PBE+D3(BJ) gives AgCuI<sub>2</sub> (P2<sub>1</sub>/m) a formation energy from the elements of -0.32 eV per atom. vdW-DF2 gives a two-dimensional crystal of 2H-WTe<sub>2</sub> (4-layer) an electron affinity of 3.92 eV. PBE predicts that a two-dimensional crystal of InCr<sub>3</sub>O<sub>4</sub>Cl<sub>4</sub> has a magnetic moment per atom of 0.75 μB per atom. HSE06@PBE predicts that the (11-20) surface of Mg<sub>2</sub>Cd<sub>2</sub>Se<sub>3</sub>Te (P3m1) (11.0 Å thick film) has a calculated minimum direct energy gap of 2.426 eV. LDA gives the (110) surface of zinc-blende GaN (F-43m) (6.4 Å film) (remark: doubtful: it includes the strain energy of another functional's geometry) a specific surface energy of 2.04 J/m2. r2SCAN gives Mg<sub>2</sub>ZnCd<sub>3</sub>O<sub>6</sub> (Cm) an average volume per atom of 13.9 Å^3/atom. r2SCAN predicts that the (11-20) surface of Cr<sub>3</sub>TaCN<sub>3</sub> (P3m1) (5.5 Å thick film) (remark: doubtful) has a calculated E<sub>gap</sub> of 0.00 eV. PBE gives the (11-20) surface of Hg<sub>3</sub>SeTe<sub>2</sub> (P3m1) (4.5 Å thick film) an electron affinity of 3.53 eV. PBEsol gives TiNbCN (I-4m2) an average volume per atom of 10.2 Å^3/atom. PBE gives a neutral Ba vacancy (10-fold site) in Ba3TiMoO8 (R3m) (26-atom cell, from the pure elements) (remark: doubtful: it includes the strain energy of another functional's geometry) a defect formation energy of 8.96 eV. PBE predicts that P-site Si (Si<sub>P</sub>) in AlP (I-4m2) (-0.8% biaxial strain in the (001) plane, 1/27 doping) has an a of 3.866 Å, a unit cell dimension c of 5.587 Å, an average bond length at the dopant site (4 nearest neighbors) of 2.430 Å and a ΔV<sub>atom</sub>/V<sub>atom</sub> of 0.576 %. r2SCAN+D3(BJ) gives the (110) surface of rock salt TaC (14.1 Å thick film) an average DOS within approximately ±0.2 eV of the Fermi level of 0.354 states/eV per atom.